Formula	Symmetry	System	Functional	Result
Ti2Nb2S7	P3m1	-	r²SCAN	average volume per atom 19.6 Å³ per atom
CoSeCl	C2/m	-	r2SCAN+rVV10	net magnetic moment μ 0.00 μ_B/atom
Ti2Ir2In	P4/mbm	-	r²SCAN	net magnetic moment μ 0.00 μ_B/atom
CdPtCl6	R-3	-	r2SCAN+rVV10	shear modulus 19 GPa; elastic modulus (E) 49 GPa
Mo3C2	Cmcm	-	r²SCAN	net magnetic moment μ 0.00 μ_B/atom
tungsten trifluoride (WF3)	Fd-3m	-	r2SCAN+U	E_form -2.46 eV per atom
magnesium cyanamide (MgCN2)	P42/mmc	-	PBE	net magnetic moment μ 0.00 μ_B/atom
Mn2AlTi3O8	R-3m	-	r²SCAN	calculated direct band gap 0.48 eV
potassium phosphide (K3P)	P63/mmc	-	r²SCAN	ε_elec from r2SCAN 5.79
KLiS2O7	P1	-	PBE0	E_g (PBE0) 8.30 eV
LaOsIrB2	Fdd2	-	PBE	E_form -0.63 eV per atom
Cr3GeC	Cmcm	non-spin-polarized	r²SCAN	E_form 0.12 eV per atom
YCuTe2	P3m1	-	r²SCAN	Debye average elastic wave velocity (v_m) 2.32 km s⁻¹; longitudinal sound velocity along the fastest direction 4.13 km s⁻¹; lowest elastic wave velocity along any direction 1.73 km s⁻¹; Z_ac (polycrystalline) 23.2 MRayl; Cahill–Watson–Pohl κ_L,min at T = 300 K 0.46 W/(m K)
cesium hexafluorohafnate (Cs2HfF6)	Cmcm	-	r²SCAN	E_form -3.67 eV per atom
Cu2Be	I4/mcm	-	r²SCAN	net magnetic moment μ 0.00 μ_B/atom
thallium nitrite (TlNO2)	Amm2	-	G₀W₀@r2SCAN (with r2SCAN's spin-orbit coupling added)	calculated E_g^dir (G0W0+SOC) 4.17 eV; calculated E_g,dir − E_g (G0W0+SOC) 0.91 eV